Calculated properties

1. orthorhombic CdPtSn$_{2}$O$_{6}$ (No. 65), at 1.5 GPa: DFT-r2SCAN (remark: without LO-TO splitting) highest-frequency Γ mode without LO–TO splitting 735 cm^-1